e + HfFCl → Cl + HfF+ + 2e (dissociative ionization, gas phase)
functional: ωB97M-V//ωB97X-D3(BJ)
remark: not checked against measurements; spin-contaminated
thermochemical threshold E_th(0 K): 12.17 eV

ZrO2 in Pca21, Cl on O's site, on the 4a site with 3 Zr + 1 O neighbours at a mean 2.23 Å
functional: DFT-r2SCAN
net atomic charge of Cl from Bader analysis, defect charge state +1: -0.68 e
net atomic charge of Cl from Bader analysis, defect charge state -1: -0.70 e

bare Al(111), F atom (in F5W; bonded to W, and to Al of the surface; one of 2 alike) of reacted WF6 (split into F5W (on Al) and F (on Al)), coverage 0.91 per nm²
functional: PBEsol ΔSCF on r2SCAN+rVV10 geometries
remark: its lab check passed, but had no case like this; other products may be lower
BE(F 1s) relative to the Fermi edge with single-line experimental calibration: 684.86 eV

InGaZnO4 in P2/m, vacancy of Ga next to interstitial H, Ga and Zn ordered in rows, charge -1, spin 1/2, about C1 symmetry
functional: DFT-HSE06
remark: this charge is never the stable one
spin population summed over all Ga atoms: -0.01 electrons
spin population summed over all H atoms: 0.00 electrons
spin population summed over all In atoms: 0.00 electrons
spin population summed over all O atoms: 0.99 electrons
spin population summed over all Zn atoms: 0.02 electrons

clean tungsten (110) surface, ordered monolayer of the thiol C12H23F3S (R-SH → RS* + ½ H2, R = 12,12,12-trifluorododecyl), 4.72 molecules per nm², 1 per cell
functional: rev-vdW-DF2
remark: not checked against measurements
energy change per molecule on reaction of the gas with the uncoated surface (negative if energy is released): -3.36 eV
monolayer formation energy per unit area from the uncoated surface and the gas (negative if favourable): -15.9 eV/nm²
WF of the uncoated surface: 5.07 eV

reaction MoI4* + SiH3* → MoI3* + SiH3I* on Si-terminated hexagonal MoSi2(10-11)
functional: harmonic transition-state theory on RPBE//rev-vdW-DF2
remark: the surface itself rearranges; close to its periodic image, so may depend on the cell's size; only an estimate, as no saddle converged; further bonds break past the saddle
log10(k_f/s⁻¹) at 200 °C, per site at unit coverages: -1.9
log10(k_f/s⁻¹) at 300 °C, per site at unit coverages: 0.6
log10(k_f/s⁻¹) at 400 °C, per site at unit coverages: 2.4
300 °C reverse rate constant per site at unit coverages, log10(k/s⁻¹): 1.4

interstitial C near the interface of SiO2 on the polar faces of 4H-SiC, 0.7 Å into the 4H-SiC from interface 2, the C face, (000-1), of 4H-SiC against SiO2, bonded to 1 C + 3 Si at charge +2, bonded to 1 C + 1 H + 2 Si at charge -2
functional: HISS
remark: one site in one model; the same calculation in HSE06 missed its lab check
effective correlation energy U_eff at charge state +1: 0.92 eV

diamond (C), sulfur at a substitutional site (S_C), charge +2, no free-carrier scattering, 1e20 defects/cm³, 300 K, relaxation-time approximation
functional: PBEsol (partly with r2SCAN force constants) + T-matrix and Boltzmann transport
remark: the same calculation in r2SCAN missed its lab check on dopants that give free carriers; from a small supercell, whose images affect the defect strongly
cut-off frequency below which phonon modes account for 50% of the lattice heat conduction: 7.1 THz
mean free path below which phonons carry 50% of the heat: 1200 nm

S substituting for one Ir atom 0.7 Å beneath the stepped Ir(211) surface, S relaxes off the site
functional: rev-vdW-DF2
remark: this method missed its lab check on pure metals; metastable, as the impurity lies lower away from the site
energy to replace one iridium atom with sulfur, using gaseous H2S minus H2 as the source and solid iridium as the sink: -0.33 eV
E_seg (vs. equivalent site 4.6 Å deep, negative when this site is preferred): -2.73 eV

B- and P-doped silica glass with B:P:Si = 3:2:14 (simulated as Si28B6P4O75), reaction B-O + NH3 → B-NH2 + H-O of one molecule with one B-O bond, at one 1.36 Å bond picked as typical, with the attacked B bonded to 3 O, and the leaving O to 1 B and 1 Si at an angle of 127° to the bond
functional: rev-vdW-DF2 on r2SCAN+rVV10 geometries
remark: the same calculation in r2SCAN+rVV10 missed its lab check on reaction energies; the glass is a bond-switching model
ΔE_rxn (vs. free molecule + empty glass, negative = favourable): 0.01 eV

Hf2Zn in I4/mmm, r2SCAN structure
functional: r2SCAN + SOC + Boltzmann transport with a constant mean free path
remark: the same calculation in r2SCAN missed its lab check
Hall carrier concentration n_H at 295 K (from the magnitude of the mean R_H): 2.03 ×10²² cm⁻³
Hall mobility μ_H at 295 K per nanometer of mean free path: 2.37 cm² V⁻¹ s⁻¹

clean Si(001)-2×1 with rebonded SB steps, reaction Si2H6(g) → Si2H5* + H* (dissociative adsorption) at the two atoms of the upper terrace's last dimer (bare Si and bare Si), 4.73 nm² cell
functional: RPBE//r2SCAN+rVV10
remark: r2SCAN+rVV10 missed its lab check on barriers; the steps were kept buckled, though a level form with spins is lower in some methods
surface reaction barrier from the adsorbed reactant, E_act: 0.12 eV
E_TS relative to separated reactants: 0.21 eV
backward reaction barrier: 1.80 eV
overall kinetic barrier (largest cumulative energy climb between any state and a later one): 0.21 eV

bare Ru(0001), C atom (bonded to H and 2 C, and to Ru of the surface; C-C 1.44 Å, C-surface Ru 2.17 Å; one of 2 alike) of intact adsorbed PhSH, coverage 0.99 per nm²
functional: r2SCAN ΔSCF on r2SCAN+rVV10 geometries
remark: not checked against measurements; at best metastable, as a reacted form is lower
core-level C 1s binding-energy shift (relative to C bonded to H and 2 C in gaseous PhSH, 1.39 and 1.39 Å from its heavy neighbours, after adding the adsorbate-free surface's work function): -1.03 eV
initial-state part of the C 1s shift (relative to C bonded to H and 2 C in gaseous PhSH, 1.39 and 1.39 Å from its heavy neighbours, after adding the adsorbate-free surface's work function): 1.68 eV
final-state (screening) part of the C 1s shift (relative to C bonded to H and 2 C in gaseous PhSH, 1.39 and 1.39 Å from its heavy neighbours, after adding the adsorbate-free surface's work function): -2.71 eV

vacancy of W in free-standing monolayer WSSe (Janus 2H)
functional: r2SCAN+rVV10 + SOC
remark: such values missed their lab check
(+/0) CTL above the VBM: -0.28 eV
(+/0) CTL below the CBM: 1.86 eV
(+1/0) transition level referenced to vacuum: -5.70 eV
(0/−) CTL above the VBM: 0.82 eV
(0/−) CTL below the CBM: 0.76 eV
(0/-1) transition level referenced to vacuum: -4.60 eV

bare TiN(100), reaction [C4H10O3P]* + Ru(chd)(CO)3 → [C4H10O3P]Ru(chd)(CO)2* + CO (Ru(chd)(CO)3 = tricarbonyl(1,3-cyclohexadiene)ruthenium) at a full inhibitor layer of butylphosphonic acid (bound by BuPO3H2 → PC4H10O3* + ½ H2; 5.6 per nm²), less one molecule per cell,, 1.78 nm² cell, gas at 10 Pa
functional: transition-state theory on rev-vdW-DF2//r2SCAN+rVV10
remark: not checked against measurements; from a constrained structure, not a true saddle; the final products' energy is unknown; with estimated vibrations
lg(r_net / s⁻¹) per site, competing pathways excluded, T = 150 °C: -52.8
lg(r_net / s⁻¹) per site, competing pathways excluded, T = 250 °C: -43.3
lg(r_net / s⁻¹) per site, competing pathways excluded, T = 350 °C: -36.8

beta-Ga2O3 in C2/m, carbon at an interstitial site (C_i), charge 0, on the O site with 3 Ga at 1.84 to 1.94 Å
functional: DFT-r2SCAN
Bader charge on a single O atom at 3.9 Å from the defect centre: -1.31 e
Bader charge on a single O atom at 4.7 Å from the defect centre: -1.31 e

aqueous conversion of [Ce(C2H3O2)(H2O)7]²⁺ (tricapped trigonal prismatic, doublet, ligand bound by 2 carboxyl O) to [Ce(C2H3O2)(H2O)7]²⁺ (dodecahedral, doublet, ligand bound by 1 carboxyl O), ligand, in any protonation state: acetate
functional: ωB97M-V/SMD//B3LYP-D4 with no outer waters
remark: not checked against measurements
standard Gibbs energy difference (products − reactants) at 25 °C: 3.1 kJ/mol

amorphous InZnO_x (In/Zn = 2/1), In atom (neighbours O at 2.05, 2.08, 2.16, 2.19 and 2.21 Å; nearest metal In at 3.04 Å; 2.76 Å from the defect) at an O vacancy (charge +2; the missing O was bonded to 3 In; nearest metals In at 2.2 Å, In at 2.2 Å, In at 2.8 Å, In at 3.3 Å and In at 3.6 Å)
functional: HSE06 ΔSCF on r2SCAN geometries
remark: not checked against measurements; a learned potential made the glass; includes a lasting rearrangement of the glass; without the cell's charged background, about 0.2 eV higher per unit of positive charge
In 3d core-level shift (CLS) from the mean In binding energy in the pristine film: 0.42 eV

Sn-doped t-Hf0.5Zr0.5O2 (P42/nmc, 6.25% Sn on cation sites), stress-free, one quasi-random Hf15Zr15Sn2O64 cell
functional: HSE06 on r2SCAN+rVV10 geometries
remark: not checked against measurements
offset of the highest occupied level from that of the polar Pca2_1 phase, aligned at the anions: -0.15 eV
anion-aligned conduction band edge, with the polar Pca21 phase's conduction band edge as zero: 0.16 eV

Ge (Fd-3m) doped with 1.56 at.% substitutional Sb (6.8×10²⁰ cm⁻³), periodic array of neutral dopants, at the undoped r2SCAN lattice, no spin-orbit coupling, conduction band edge taken at L
functional: HSE06 on r2SCAN geometries
remark: not checked against measurements
free electrons per dopant: 1

single iridium adatom on copper (110) subjected to 1.5% in-plane biaxial compression
functional: DFT-PBEsol
remark: the same calculation in r2SCAN+rVV10 missed its lab check on metal adatoms; the adatom is metastable, as it's lower once it enters or rearranges the surface
E_ad, free-atom reference (negative for exothermic adsorption): -6.338 eV

Al(N(CH3)2) adspecies on the (110) surface of Al/Ni-terminated NiAl
functional: rev-vdW-DF2
minimum adsorbate–surface Al–Ni distance: 2.35 Å
shortest bond from adsorbate Al to surface Al: 2.79 Å
intramolecular Al–N bond length of the adsorbed species: 1.78 Å
intramolecular C–N bond length of the adsorbed species: 1.45 Å

GaN in P6_3mc, H_i at the threading screw dislocation (b = c), Burgers vector [0001], line along [0001], lowest core structure found, one defect per 10.4 Å of line
functional: HSE06 on r2SCAN geometries
remark: not checked against measurements
thermodynamically stable defect charge state at the core, midgap Fermi level: 1 e
lowest-formation-energy charge state in the bulk crystal, E_F at midgap: 1 e
ε(+1/-1) − E_VBM,bulk at the core: 2.16 eV
(+1/-1) transition level above the bulk valence band maximum for the defect in bulk material: 2.83 eV

dissociative electron attachment to gas-phase Rh(O)H2 yielding H⁻ and Rh(O)H
functional: PBE0-D3(BJ)//ωB97X-D3(BJ)
remark: not checked against measurements
thermochemical threshold E_th(0 K): 1.81 eV

α-Ge, carbon at a substitutional site neighboring hydrogen at an interstitial site (C_Ge–H_i), in its lowest form at each charge
functional: DFT-HSE06
relaxation volume in charge state 0: -10.6 Å³
rate of change of formation energy with (001) in-plane biaxial tensile strain at charge 0: 62 meV/%
dE_f/dε for uniaxial stress ∥ [110] (ε > 0 in tension, q = 0, min. over orientations): -22 meV/%
maximum ∂E_form/∂ε over orientations, uniaxial tension along [110] with lateral relaxation, charge state 0: 83 meV/%

amorphous TiO2 with 4.1 OH per nm², H2O adsorbed on a full inhibitor layer of aniline (bound by aniline + OH* → C6H6N* + H2O; 2.7 per nm²), 1.46 nm² cell
functional: HSE06-D3(BJ)//r2SCAN+rVV10
remark: r2SCAN+rVV10 missed its lab check on layers' densities and losses; one patch of a glass that a learned potential made
molecular ΔE_ads (negative for binding): -0.62 eV

gas-phase dissociation SiMe3(dmp) → SiMe2(dmp) + CH3, dmp: 3-dimethylaminopropyl
functional: B2GP-PLYP-D3(BJ)//ωB97X-D3(BJ)
remark: not checked against measurements
dissociation energy at 0 K: 3.81 eV

SiGe (F-43m) with a substitutional phosphorus concentration of 1.5×10²¹ cm⁻³ (6.25% of the germanium sublattice), ordered alloy, periodic array of neutral dopants, at the undoped r2SCAN lattice, no spin-orbit coupling
functional: DFT-r2SCAN
remark: not checked against measurements
E_c(L) − E_CBM in the undoped host: 0.421 eV
Δ(E_L − E_c) of the L conduction valley on doping: -0.026 eV

the gas-phase ligand exchange Mo(CH2CHCH2)Cp(CO)2 + BH3 → MoHCp(CO)2 + BH2CH2CHCH2
functional: ωB97M-V//ωB97X-D3(BJ)
remark: not checked against measurements
298 K reaction enthalpy: 124.1 kJ/mol
reaction Gibbs energy Δ_rG at 100 °C and 1 bar: 103.8 kJ/mol
reaction Gibbs energy Δ_rG at 200 °C and 1 bar: 98.3 kJ/mol
reaction Gibbs energy Δ_rG at 300 °C and 1 bar: 92.8 kJ/mol
reaction Gibbs energy Δ_rG at 400 °C and 1 bar: 87.3 kJ/mol

IrSi in Pnma, free-standing wire, 0.95 nm across and running along [100],, 28 atoms per repeat, as Ir14Si14, 300 K, current along the wire
functional: PBEsol on rescaled r2SCAN geometries
remark: not checked against measurements
conductance in the ballistic limit: 2.20 G₀
ballistic Landauer conductance per cross-sectional area G/A: 0.240 ×10¹⁵ S/m²
(G_bal/A)/(G_bal/A)_bulk: 1.20
σ/σ_bulk in the constant relaxation time approximation with τ = τ_bulk: 0.901

gaseous Ti(NEt2)2, name: bis(diethylamido)titanium
functional: PBE0-D3(BJ)//ωB97X-D3(BJ)
remark: not checked against measurements
vertical IP: 5.63 eV
adiabatic ionisation energy to the rearranged cation: 5.16 eV
EA (vertical): 0.13 eV
AEA: 0.18 eV
negative-ion vertical detachment energy: 0.22 eV

hydroxylated α-cristobalite SiO2(101) (single silanols, 4.9 OH/nm²), C atom (in C4H9AlO; bonded to 3 H and Al) of the adsorbed product of the step O-AlMe(OiPr)* + H → O-AlMe(OCMe2)* + H2 (earlier: AlMe2(OiPr) monomer binds at O-H and loses Me as CH4), coverage 0.61 per nm²
functional: PBEsol ΔSCF on r2SCAN+rVV10 geometries
remark: not checked against measurements; the product may have lower forms
C 1s core-electron binding energy shift (ΔCEBE) relative to C attached to 3 H and Al in an isolated (CH3)2AlOCH(CH3)2 molecule: -0.55 eV